Calculated properties

We ran LAK on r²SCAN geometries on an O atom (bonded to 2 Ga and 1 Zn; 3.03 Å from the defect) at an O vacancy holding one H (charge +1; as H on metal; the missing O was bonded to 2 Ga and 1 Zn; nearest metals Ga at 1.7 Å, Ga at 1.8 Å, Zn at 3.4 Å, Ga at 3.9 Å and In at 3.9 Å) in low-density amorphous structure of InGaZnO$_4$ at 5.24 grams per cubic centimetre (remark: such values missed their lab check; a learned potential made the glass) and found that its C_Q (e²qQ/h) of ¹⁷O is 4.47 MHz.